When gaseous Ni(OAc)2 (name: bis(acetato)nickel) is calculated with ωB97X-D3(BJ) (remark: a ground state's spin is unsure), the minimum Ni–O distance between central atom and ligand is 1.993 Å, the center-to-ligand d_max(Ni–O) is 2.031 Å, the min ∠O-Ni-O is 66 deg and the maximum bond angle θ(O-Ni-O) is 164 deg.